HfTi2CrC4 [C2/m] / LDA / density of states within about 0.2 eV of the Fermi energy: 0.453 states/eV per atom / spin polarization near the Fermi level: 40.43 % / max. atomic spin moment ms: 1.189 μ_B
Al₂Ni₂Ru₃Ti₃ (010) [Amm2, orthorhombic], 4.1 Å slab / r2SCAN+rVV10 / density of states within about 0.2 eV of the Fermi energy: 0.664 states/eV per atom
Ag₄BaMg₂Zn [R3̄m, rhombohedral] / HSE06 / density of states within about 0.2 eV of the Fermi energy: 0.381 states/eV per atom
Mo₅Ta₂ (101̄1) [R3̄m, rhombohedral], 11.4 Å slab / HSE12s / density of states within about 0.2 eV of the Fermi energy: 0.618 states/eV per atom
CuPd₂Zr (100) [I4/mmm, tetragonal], 7.9 Å slab / WC / density of states within about 0.2 eV of the Fermi energy: 0.910 states/eV per atom
Sc4Co [I4/m], (101) surface, 5.9 Å film / LDA / density of states within about 0.2 eV of the Fermi energy: 1.590 states/eV per atom
AlRu₄Ta₂Ti, (110) slab, ~9 Å thick / SOGGA / density of states within about 0.2 eV of the Fermi energy: 0.576 states/eV per atom
C₄Zr₅ (101̄1) [R3̄m, rhombohedral], 8.6 Å slab / HSE06 / density of states within about 0.2 eV of the Fermi energy: 0.376 states/eV per atom
MgOSc₂ [R3m, rhombohedral] / LDA / density of states within about 0.2 eV of the Fermi energy: 0.752 states/eV per atom / avg. Fermi velocity vF: 2.660 10⁵ m/s
AgSnBi [I4mm], (100) surface, 6.7 Å film / HSE06 (remark: doubtful) / density of states within about 0.2 eV of the Fermi energy: 0.415 states/eV per atom
SeSnTe (110) [C2/m, monoclinic], 7.6 Å slab / LDA / density of states within about 0.2 eV of the Fermi energy: 0.478 states/eV per atom
C₂HfS₂Sc₃ (112̄0) [P3m1, trigonal], 6.8 Å slab / r2SCAN / density of states within about 0.2 eV of the Fermi energy: 0.311 states/eV per atom
FeGeNb (010) [Pnma, orthorhombic], 7.6 Å slab / r2SCAN / density of states within about 0.2 eV of the Fermi energy: 0.578 states/eV per atom / spin polarization near the Fermi level: -2.83 % / max. atomic spin moment ms: 2.988 μ_B
CuNi₂Ti [Pmmn, orthorhombic] / HLE17 / density of states within about 0.2 eV of the Fermi energy: 0.583 states/eV per atom
DyRh2Si2 [I4/mmm], (100) surface, 4.0 Å film / r2SCAN / density of states within about 0.2 eV of the Fermi energy: 1.002 states/eV per atom / spin polarization near the Fermi level: -33.08 % / max. atomic spin moment ms: 4.670 μ_B
Rb2CrCl4 [I4/mmm], (100) surface, 9.9 Å film / PBEsol / density of states within about 0.2 eV of the Fermi energy: 0.153 states/eV per atom / spin polarization near the Fermi level: 100 % / max. atomic spin moment ms: 3.574 μ_B
BiZr [P4/nmm, tetragonal] / PBEsol / density of states within about 0.2 eV of the Fermi energy: 0.580 states/eV per atom / avg. Fermi velocity vF: 5.235 10⁵ m/s
CoCrV₂ (110) [P4/mmm, tetragonal], 4.1 Å slab / PBEsol+SOC / density of states within about 0.2 eV of the Fermi energy: 1.349 states/eV per atom / max. atomic spin moment ms: 1.009 μ_B / largest single-atom μ_orb (magnitude): 0.032 μ_B
gamma-lithium iron(III) oxide (001), 6.1 Å slab / r2SCAN / density of states within about 0.2 eV of the Fermi energy: 0.236 states/eV per atom / spin polarization near the Fermi level: -67.31 % / max. atomic spin moment ms: 4.107 μ_B
BaGePRh₂, (100) slab, about 8 Å thick, with cobalt in place of the outermost rhodium / GAM / density of states within about 0.2 eV of the Fermi energy: 0.433 states/eV per atom
GaIr₂SiY [P4/nmm, tetragonal] / LDA / density of states within about 0.2 eV of the Fermi energy: 0.575 states/eV per atom
Co₃Fe₂Ni₂, (100) slab, approximately 8 Å thick, indexed in the ordered unit cell, with Mn on the outermost Fe sites / HSE06 / density of states within about 0.2 eV of the Fermi energy: 0.285 states/eV per atom / spin polarization near the Fermi level: -1.17 % / max. atomic spin moment ms: 4.187 μ_B
Ag₂AuPt (110) [Pmm2, orthorhombic], 6.9 Å slab / HSE06 / density of states within about 0.2 eV of the Fermi energy: 0.266 states/eV per atom
Ti2MoC3 [Pnma], (001) surface, 9.1 Å film / r2SCAN / density of states within about 0.2 eV of the Fermi energy: 0.374 states/eV per atom